Computed values

| crystal | symmetry | case | theory | remark | result | observed |
|---|---|---|---|---|---|---|
| CoCu4Ni | R-3m, rhombohedral | - | r2SCAN | - | electronic density of states near the Fermi level (within about 0.2 eV) 0.478 states/eV per atom; spin polarization ratio near the Fermi energy -9.74 %; largest local magnetic moment (spin contribution) 1.924 μB | - |
| IInMgTe2 | P2/m, monoclinic | in the MgInSe2I lattice | PBE+D3(BJ) | - | electronic density of states near the Fermi level (within about 0.2 eV) 0.187 states/eV per atom | - |
| CGa2O | P3m1, trigonal | - | LAK | - | electronic density of states near the Fermi level (within about 0.2 eV) 0.102 states/eV per atom | - |
| AgGaSeTe | P3m1, trigonal | - | r2SCAN | doubtful | electronic density of states near the Fermi level (within about 0.2 eV) 0.046 states/eV per atom | - |
| PdNi | R-3m | on the lattice of CoNi | LDA | - | electronic density of states near the Fermi level (within about 0.2 eV) 1.478 states/eV per atom; ⟨v_F⟩ 3.392 10⁵ m/s; spin polarization ratio near the Fermi energy -53.73 %; largest local magnetic moment (spin contribution) 0.663 μB | - |
| NaCl-type LaS | - | 1.5 GPa | PBEsol | - | electronic density of states near the Fermi level (within about 0.2 eV) 0.528 states/eV per atom; ⟨v_F⟩ 7.454 10⁵ m/s; melting point 2848 K | LaS (NaCl type, Fm-3m) at ambient pressure: melting point 2327 °C, or 2600 K |
| AlCo | R-3m, rhombohedral | (0001) plane strained biaxially by -1% | LDA | - | electronic density of states near the Fermi level (within about 0.2 eV) 0.917 states/eV per atom; ⟨v_F⟩ 2.586 10⁵ m/s; spin polarization ratio near the Fermi energy -39.17 %; largest local magnetic moment (spin contribution) 1.240 μB | - |
| AlO3V | R-3, rhombohedral | (0001) in-plane biaxial strain of -4.5%, no out-of-plane cell relaxation | PBEsol | - | electronic density of states near the Fermi level (within about 0.2 eV) 0.330 states/eV per atom; spin polarization ratio near the Fermi energy -90.39 %; largest local magnetic moment (spin contribution) 0.683 μB; energy difference ΔE with respect to the unstrained lattice 50.43 meV atom⁻¹; average in-plane normal stress (+ tensile, − compressive) -21.93 GPa | - |
| Ag3PtSn4 | P2/m, monoclinic | - | PBE | - | electronic density of states near the Fermi level (within about 0.2 eV) 0.365 states/eV per atom | - |
| hcp Mg | P63/mmc | - | r²SCAN+D3(BJ) | - | electronic density of states near the Fermi level (within about 0.2 eV) 0.380 states/eV per atom | - |
| CuPt | Pm-3m, cubic | 12 GPa | WC | - | electronic density of states near the Fermi level (within about 0.2 eV) 1.053 states/eV per atom; ⟨v_F⟩ 3.179 10⁵ m/s | - |
| CMoSiTa | R3m, rhombohedral | - | r2SCAN | - | electronic density of states near the Fermi level (within about 0.2 eV) 0.771 states/eV per atom; ⟨v_F⟩ 3.934 10⁵ m/s | - |